DFT results

With HSE06+D3, we obtain for perovskite F3MnNa (remark: in its own antiferromagnetic order) a net magnetic moment μ of 0.00 μB per atom.

Calculations on rock-salt EuS (Fm-3m) with r2SCAN+rVV10 (remark: without LO-TO splitting) yield an ω_max(Γ) of 206 cm^-1. When it is measured, the zone-centre TO phonon is 178.4 cm⁻¹ (cubic, IR measurement).